First-principles data

Q: What does HSE06 give for CaLaRh2Sn4 (P-1)?
A: The calculated band-gap energy is 0.00 eV.

Task: estimate the HSE06 result for a MgPd2As(001) slab (Pnma) (11.2 Å film).
Answer: calculated band-gap energy 0.00 eV